Calculated properties

Ba2Y2O5 [C2/m], -1.5% uniaxial strain parallel to [100] / DFT-r2SCAN / volume per atom: 17.3 Å³ per atom
TeSePtS6 [Cm] / rVV10 / harmonic mean of the directional hole effective masses: 0.771 mₑ / highest Gamma-point phonon wavenumber of the calculated cell: 309.3 cm^-1